Crystal  System  Functional  Remark  Result
bare Ru(0001)  reaction Ru(EtCp)2 → C14H17Ru* + H* (by C-H scission; Ru(EtCp)2 = bis(ethylcyclopentadienyl)ruthenium) at a full inhibitor layer of methoxytrimethylsilane (bound by SiMe3(OMe) → SiC4H11O* + ½ H2; 2.5 per nm²), 1.57 nm² cell  r2SCAN+rVV10  an unconfirmed saddle  C–H distance of the forming or breaking bond in the activated complex 1.41 Å; H–Ru distance of the forming or breaking bond in the activated complex 3.44 Å; C–Ru distance of the forming or breaking bond in the activated complex 2.25 Å
clean Cu(111)  reaction Hf(OtBu)4 → C16H35HfO4* + H* (by C-H scission; Hf(OtBu)4 = tetrakis(tert-butoxo)hafnium) at a full inhibitor layer of ethanol (bound by EtOH → C2H5O* + ½ H2; 4.7 per nm²), less one molecule per cell,, lateral cell area: 1.48 nm²  r2SCAN+rVV10  the inhibitors move aside, over an unknown barrier  C–H distance of the forming or breaking bond in the activated complex 1.82 Å; H–Cu distance of the forming or breaking bond in the activated complex 1.89 Å; C–Cu distance of the forming or breaking bond in the activated complex 2.14 Å
clean W(110)  reaction HfCp(NMe2)3 → C11H22HfN3* + H* (by C-H scission; HfCp(NMe2)3 = (cyclopentadienyl)tris(dimethylamido)hafnium) at a full inhibitor layer of 3-hexyne (bound by hexyne → C6H9* + ½ H2; 3.4 per nm²), lateral cell area: 1.48 nm²  r2SCAN+rVV10  -  C–H distance of the forming or breaking bond in the activated complex 1.90 Å; H–W distance of the forming or breaking bond in the activated complex 1.89 Å; C–W distance of the forming or breaking bond in the activated complex 2.96 Å